Computed values

- Y2BiSbO8 (space group Cmmm), (010) surface, 3.6 Å film: DFT (LDA) (remark: doubtful: it includes the strain energy of another functional's geometry) surface energy 1.11 J/m²
- Mo<sub>2</sub>RuNi (space group I4/mmm, no. 139): DFT-HSE06 density of states within about 0.2 eV of the Fermi level 0.409 states/eV per atom, mean Fermi velocity 8.202 10⁵ m/s
- V4PS8 (space group F-43m), Cr substituting for V, 1 in 8: DFT-PBEsol density of states within about 0.4 eV of the Fermi level 0.566 states/eV per atom, spin polarisation near the Fermi level -0.83 %, net spin moment of the cell 3.314 μB, largest spin moment on one atom 0.619 μB
- tetragonal WMoTi4P4 (space group P4/m, no. 83): PET-OMAD-S (machine-learned potential) bulk modulus 180 GPa
- Sn<sub>2</sub>MnTe<sub>4</sub>(100) (space group C2/m, no. 12), 13.5 Å thick layer: DFT-r2SCAN (remark: doubtful: it includes the strain energy of another functional's geometry) surface energy 0.23 J/m²
- SnPb<sub>2</sub>Cd<sub>2</sub>S<sub>5</sub> (space group Cm, no. 8): MS-PBEl (remark: doubtful: it includes the strain energy of another functional's geometry) energy of mixing from Pb3Cd2S5 and Sn3Cd2S5 in the C2/m structure -1.670 meV/atom
- AlB2-type MoB<sub>2</sub>, lutetium incorporated on the molybdenum sublattice, doped with 12.5% lutetium: DFT-HSE06 density of states within about 0.4 eV of the Fermi level 0.342 states/eV per atom
- CoMoP2 (space group P63/mmc): DFT-HSE06 calculated band gap 0.00 eV
- Pt<sub>2</sub>SnBi (space group Pmmn, no. 59): DFT-PBEsol density of states within about 0.2 eV of the Fermi level 0.435 states/eV per atom
- NbW3Mo6 (space group P21/m), (010) surface, 4.4 Å film: SevenNet-l3i5 (machine-learned potential) surface energy 2.59 J/m²
- CaSn2Te3 (space group P-3m1), (11-20) surface, 4.5 Å film: SOGGA electron affinity 3.19 eV
- Li<sub>2</sub>TlAsS<sub>4</sub> (space group I-42m, no. 121): MS-PBEl volume 23.6 Å³ per atom
- hexagonal NbSi<sub>2</sub>(11-20), 6.4 Å thick layer: DFT-r2SCAN mean distance to the nearest neighbour 2.540 Å, distance between the film's outermost nuclei 4.765 Å, shortest distance between two atoms 2.504 Å
- MgAg<sub>5</sub>Ga<sub>6</sub> (space group C2/m, no. 12): PET-OMAD-S (machine-learned potential) volume 16.7 Å³ per atom
- TaNi<sub>3</sub>(0001) (space group P6<sub>3</sub>/mmc, no. 194), 8.5 Å thick layer: DFT-r2SCAN density of states within about 0.2 eV of the Fermi level 0.641 states/eV per atom
- SrAu2SiSe4 (space group I222), (100) surface, 13.1 Å film: DFT-PBEsol ionization energy 5.18 eV